DFT results

Compound; Symmetry; System; Method; Remark; Result
sinoite (Si2N2O); -; Al substituting for Si, charge 0, spin 1/2, about C1 symmetry, nucleus: Si with 1 O at 1.61 Å and 3 N at 1.71 to 1.76 Å, 1.76 Å from the atom with the most spin, mean of 2 alike; r2SCAN on HSE06 geometries; the isotropic part lacks core polarization; "isotropic hyperfine constant a(²⁹Si) 24.3 MHz; b(²⁹Si) (A∥ = a + 2b) 0.15 MHz"
rutile GeO2; P42/mnm; Br on O's site; HSE06 + a hydrogenic model with r2SCAN's band mass; "the host's gap may be too narrow; this method missed its lab check"; "(+/0) defect level above the top of the valence band 3.78 eV; (+/0) defect level below the bottom of the conduction band 0.02 eV"
bare AlN(10-10); -; etch step CH2F2(g) → CH2 (on 1 N) + 2 F (each on 1 Al) (CH2F2 breaking its C-F bond), 0.93 nm² cell; r2SCAN+rVV10; -; "zero-point energy term ΔZPE in the reaction barrier from the adsorbed state -0.06 eV; change in zero-point energy from the separated reactants to the transition state -0.02 eV; zero-point energy correction to the adsorption energy prior to reaction 0.03 eV; zero-point energy correction to the reaction energy relative to the separated reactants -0.01 eV"
gas-phase reaction [Nb(NH2)5]2 → 2 Nb(NH2)5; -; -; r2SCAN-D4//PBE0-D3(BJ); not checked against measurements; heat of dissociation at 298 K 113.9 kJ mol⁻¹
lanthanum and tantalum co-doped o-HfO2 (Pbcn), dopant contents 6.25% La and 6.25% Ta of cation sites; -; unstressed, disorder represented by a single Hf28La2Ta2O64 quasirandom cell; r²SCAN; not checked against measurements; ΔE vs. Pca2_1 7.0 meV per formula unit
a-In–Ga–Zn–O with cation ratio In:Ga:Zn = 1:3:6; -; "Zn atom (bonded to 4 O; 3.44 Å from the defect) at an O vacancy (charge 0; the missing O was bonded to 1 Ga and 3 Zn; nearest metals Ga at 1.6 Å, Zn at 1.6 Å, Zn at 1.9 Å, Zn at 2.5 Å and Zn at 3.3 Å)"; HSE06 on r2SCAN geometries; "such values missed their lab check; a learned potential made the glass"; nuclear quadrupole coupling constant C_Q of ⁶⁷Zn 47.9 MHz
the L12 Al3Sc(111) / C11b WSi2(110) junction; -; listed from the bottom up, matched at 4:7 surface cells, strained by up to 2%, each crystal's close-packed rows turned from the last one's by 10°; PBEsol; "the same calculation in r2SCAN missed its lab check; an idealized interface"; work of adhesion of WSi2 on Al3Sc 2.76 J/m²
wurtzite CdSe; P6_3mc; Sb substituting for Cd; DD-RSH-CAM; -; "nearest-neighbour distance dNN of Sb (neighbour: Se), charge +3 2.50 angstrom; Sb off-site displacement, q = +3 0.02 angstrom; nearest-neighbour distance dNN of Sb (neighbour: Se), charge +2 2.64 angstrom; Sb off-site displacement, q = +2 0.01 angstrom; nearest-neighbour distance dNN of Sb (neighbour: Se), charge +1 2.71 angstrom; Sb off-site displacement, q = +1 0.04 angstrom"